First-principles data

PET-OMAD-S (machine-learned potential) gives ScTaGa2Si2 (C2) a formation energy from the elements of -0.36 eV atom⁻¹. DFT (PBEsol) predicts that the (11-20) Zn3S2Se surface (#156) (t_film = 3.9 Å) has an electron affinity (EA) of 3.28 eV.